We ran vdW-DF on ordered Hf0.5Zr0.5O2 (R-3m) and found that its hole effective mass (harmonic mean over directions) is 0.731 m_e. We ran PBEsol on MgCdTe2 (R3m) (-1% biaxial strain in the (0001) plane) and found that its hole effective mass (harmonic mean over directions) is 0.248 m_e, its elastic strain energy is 1.552 meV/atom and its avg. in-plane stress (+ = tension) is -0.685 GPa. We ran PBEsol on ordered Mg0.5Zn0.5SnO3 (R3) (at 6 GPa) and found that its hole effective mass (harmonic mean over directions) is 1.937 m_e. We ran GFN1-xTB (tight binding) on GeSi2N4 (Cc) (-2% uniaxial strain along [001]) (remark: doubtful) and found that its hole effective mass (harmonic mean over directions) is 2.415 m_e.